Simulation summary

Task: estimate the HSE06 result for substitutional Hf on the Zn site in zinc gallium oxide spinel (1 in 8).
Answer: calculated widest gap near the Fermi level 3.844 eV and calculated gap between filled and empty levels 0.000 eV

Task: estimate the r2SCAN+rVV10 result for Ta3V3FeIr (R3).
Answer: volume 14.7 Å³/atom